Calculated properties

HSE run on Sr3SnI2 (space group Immm) finished: calculated band-gap energy = 0.4 eV
HSE06+D3 run on RbBrCl2 (space group P63/mmc) finished: calculated band-gap energy = 3.6 eV
HSE run on Be3Si4CN6 (space group R3) finished: calculated band-gap energy = 4.4 eV
HSE run on Ta2NbB3O12 (space group I41/amd) finished: calculated band-gap energy = 4.6 eV
r²SCAN+rVV10 run on Cu6HfTaTe7I (space group R3m) finished: calculated band-gap energy = 1.3 eV
r²SCAN run on CoTiTe (space group F-43m) finished: calculated band-gap energy = 0.0 eV
r²SCAN run on ZnGa2GeP4 (space group I-4) finished: calculated band-gap energy = 1.2 eV
r²SCAN run on Li2Zr7S9 (space group P-6m2) finished: calculated band-gap energy = 0.0 eV
HSE run on AgCuB2S4 (space group I-4) finished: calculated band-gap energy = 2.9 eV
r²SCAN run on Cu2Al3 (space group P-3m1) finished: calculated band-gap energy = 0.0 eV
HSE run on HgCd3S4 (space group P-43m) finished: calculated band-gap energy = 1.7 eV
HSE run on LuAlO3 perovskite finished: calculated band-gap energy = 7.8 eV